First-principles data

Crystal	Space group	Method	Remark	Excess enthalpy over a mechanical mixture of C2/m GaS and C2/m AlS [meV per atom]
AlGa2S3	Cm	PBEsol+D3(BJ)	doubtful: it includes the strain energy of another functional's geometry	-5.861